Simulation summary

We ran r2SCAN meta-GGA on α-ZrW$_{2}$O$_{8}$ (remark: signs depend on the cell's orientation) and found that its purely electronic Pockels coefficient r41 is 0.06 pm/V.

When Lu15 O24 Sc1 (space group C2) is calculated with r2SCAN meta-GGA (remark: signs depend on the cell's orientation), the purely electronic Pockels coefficient r43 is -0.05 pm/V, the purely electronic Pockels coefficient r32 is -0.05 pm/V, the purely electronic Pockels coefficient r22 is 0.08 pm/V, the purely electronic Pockels coefficient r61 is 0.02 pm/V, the purely electronic Pockels coefficient r41 is -0.01 pm/V and the purely electronic Pockels coefficient r63 is -0.01 pm/V.

When As1 In1 O3 (space group R3m) is calculated with r2SCAN meta-GGA (remark: signs depend on the cell's orientation), the purely electronic Pockels coefficient r33 is -2.15 pm/V, the purely electronic Pockels coefficient r22 is -0.30 pm/V, the purely electronic Pockels coefficient r51 is 0.17 pm/V and the purely electronic Pockels coefficient r13 is 0.16 pm/V.

We ran r2SCAN meta-GGA on ordered Mg$_{0.5}$Zn$_{0.5}$SiAs$_{2}$ (space group I$\bar{4}$) (remark: signs depend on the cell's orientation) and found that its purely electronic Pockels coefficient r63 is -3.27 pm/V, its purely electronic Pockels coefficient r41 is -3.20 pm/V, its purely electronic Pockels coefficient r13 is -0.01 pm/V and its purely electronic Pockels coefficient r51 is -0.01 pm/V.

We ran r2SCAN meta-GGA on Cd2 S3 Zn1 (space group Imm2) (remark: signs depend on the cell's orientation) and found that its purely electronic Pockels coefficient r42 is 1.94 pm/V, its purely electronic Pockels coefficient r51 is -1.73 pm/V, its purely electronic Pockels coefficient r23 is 1.94 pm/V, its purely electronic Pockels coefficient r13 is -1.75 pm/V and its purely electronic Pockels coefficient r33 is 0.08 pm/V.

We ran r2SCAN meta-GGA on Hg1 Li1 O4 P1 (space group P$\bar{4}$2$_{1}$m) (remark: signs depend on the cell's orientation) and found that its purely electronic Pockels coefficient r41 is 0.94 pm/V and its purely electronic Pockels coefficient r63 is 0.78 pm/V.

When ordered CuGa$_{0.5}$Al$_{0.5}$Te$_{2}$ (space group I$\bar{4}$) is calculated with r2SCAN and r2SCAN+rVV10 (remark: signs depend on the cell's orientation), the purely electronic Pockels coefficient r41 is -4.18 pm/V, the purely electronic Pockels coefficient r63 is -4.17 pm/V, the purely electronic Pockels coefficient r51 is 0.06 pm/V and the purely electronic Pockels coefficient r13 is 0.06 pm/V.

When defect chalcopyrite HgGa$_{2}$Te$_{4}$ is calculated with r2SCAN and r2SCAN+rVV10 (remark: signs depend on the cell's orientation), the purely electronic Pockels coefficient r41 is -5.55 pm/V, the purely electronic Pockels coefficient r63 is -5.43 pm/V, the purely electronic Pockels coefficient r51 is 1.25 pm/V and the purely electronic Pockels coefficient r13 is 1.22 pm/V.

When Ag3 Ge5 P6 (space group I$\bar{4}$3m) is calculated with r2SCAN meta-GGA (remark: signs depend on the cell's orientation), the purely electronic Pockels coefficient r41 is 0.26 pm/V.

We ran r2SCAN meta-GGA on SrPbGeO4 (space group P212121) (remark: signs depend on the cell's orientation) and found that its purely electronic Pockels coefficient r63 is 0.40 pm/V, its purely electronic Pockels coefficient r41 is 0.39 pm/V and its purely electronic Pockels coefficient r52 is 0.40 pm/V.

We ran r2SCAN meta-GGA on RbAg3Cd(CN)6 (space group P312) (remark: signs depend on the cell's orientation) and found that its purely electronic Pockels coefficient r22 is 0.07 pm/V and its purely electronic Pockels coefficient r41 is 0.00 pm/V.

We ran r2SCAN and r2SCAN+rVV10 on Al2 In1 Sb3 (space group Cc) (remark: signs depend on the cell's orientation) and found that its purely electronic Pockels coefficient r33 is -3.99 pm/V, its purely electronic Pockels coefficient r21 is -2.78 pm/V, its purely electronic Pockels coefficient r62 is -2.79 pm/V, its purely electronic Pockels coefficient r11 is 2.73 pm/V, its purely electronic Pockels coefficient r23 is 1.95 pm/V and its purely electronic Pockels coefficient r42 is 1.97 pm/V.

When Sm3AgSiS7 (space group P63) is calculated with r2SCAN meta-GGA (remark: signs depend on the cell's orientation), the purely electronic Pockels coefficient r33 is 0.51 pm/V, the purely electronic Pockels coefficient r13 is 0.13 pm/V, the purely electronic Pockels coefficient r41 is 0.00 pm/V and the purely electronic Pockels coefficient r51 is 0.13 pm/V.

When KZnSb (space group P-6m2) is calculated with r2SCAN and r2SCAN+rVV10 (remark: signs depend on the cell's orientation), the purely electronic Pockels coefficient r22 is -4.73 pm/V.

We ran r2SCAN meta-GGA on Na3SbS4 (space group I-43m) (remark: signs depend on the cell's orientation) and found that its purely electronic Pockels coefficient r41 is -3.11 pm/V.

We ran r2SCAN meta-GGA on Cd1 Cu2 Se4 Si1 (space group I$\bar{4}$2m) (remark: signs depend on the cell's orientation) and found that its purely electronic Pockels coefficient r41 is 2.16 pm/V and its purely electronic Pockels coefficient r63 is 2.21 pm/V.

We ran r2SCAN and r2SCAN+rVV10 on C$_{5}$H$_{11}$KO$_{8}$S (space group P2$_{1}$) (remark: signs depend on the cell's orientation) and found that its purely electronic Pockels coefficient r32 is -0.02 pm/V, its purely electronic Pockels coefficient r12 is 0.23 pm/V, its purely electronic Pockels coefficient r63 is -0.05 pm/V, its purely electronic Pockels coefficient r41 is -0.05 pm/V, its purely electronic Pockels coefficient r22 is -0.10 pm/V and its purely electronic Pockels coefficient r61 is 0.24 pm/V.

When CaPtTeO6 (space group P312) is calculated with r2SCAN meta-GGA (remark: signs depend on the cell's orientation), the purely electronic Pockels coefficient r22 is -0.36 pm/V and the purely electronic Pockels coefficient r41 is 0.00 pm/V.

When Al1 N1 Nd2 O3 (space group I4mm) is calculated with r2SCAN meta-GGA (remark: signs depend on the cell's orientation), the purely electronic Pockels coefficient r51 is -1.23 pm/V, the purely electronic Pockels coefficient r33 is 0.75 pm/V and the purely electronic Pockels coefficient r13 is -1.20 pm/V.

When Zn$_{2}$SiO$_{4}$-II is calculated with r2SCAN meta-GGA (remark: signs depend on the cell's orientation), the purely electronic Pockels coefficient r63 is -0.08 pm/V and the purely electronic Pockels coefficient r41 is -0.09 pm/V.

We ran r2SCAN meta-GGA on ordered ZnTe$_{0.5}$S$_{0.5}$ (space group Cm) (remark: signs depend on the cell's orientation) and found that its purely electronic Pockels coefficient r11 is -2.58 pm/V, its purely electronic Pockels coefficient r23 is 1.86 pm/V, its purely electronic Pockels coefficient r42 is 1.89 pm/V, its purely electronic Pockels coefficient r53 is 1.33 pm/V, its purely electronic Pockels coefficient r31 is 1.35 pm/V and its purely electronic Pockels coefficient r51 is -1.06 pm/V.

We ran r2SCAN meta-GGA on C1 La1 N2 O2 Y1 (space group P3m1) (remark: signs depend on the cell's orientation) and found that its purely electronic Pockels coefficient r22 is 0.30 pm/V, its purely electronic Pockels coefficient r51 is 0.14 pm/V, its purely electronic Pockels coefficient r13 is 0.18 pm/V and its purely electronic Pockels coefficient r33 is 0.28 pm/V.

We ran r2SCAN and r2SCAN+rVV10 on Ca4 Ge1 Se5 (space group I4) (remark: signs depend on the cell's orientation) and found that its purely electronic Pockels coefficient r33 is -3.99 pm/V, its purely electronic Pockels coefficient r51 is -0.69 pm/V, its purely electronic Pockels coefficient r13 is -0.70 pm/V and its purely electronic Pockels coefficient r41 is 0.00 pm/V.

We ran r2SCAN meta-GGA on Ge1 Li8 O6 (space group P6$_{3}$cm) (remark: signs depend on the cell's orientation) and found that its purely electronic Pockels coefficient r33 is 0.09 pm/V, its purely electronic Pockels coefficient r13 is -0.21 pm/V and its purely electronic Pockels coefficient r51 is -0.21 pm/V.